Computed values

Compound, Space group, Functional, Density of states within about 0.2 eV of the Fermi level [states/eV per atom]
BaCu2GaGe, I-4m2, HSE06, 0.420